Calculated properties

We ran DFT-r2SCAN on Ca3ZnF8 in Pm-3m and found that its average volume per atom is 12.6 Å3/atom.
We ran MACE-MPA-0 (machine-learned potential) on ordered Mg0.5Zn0.5O in P4/mmm and found that its average volume per atom is 9.9 Å3/atom.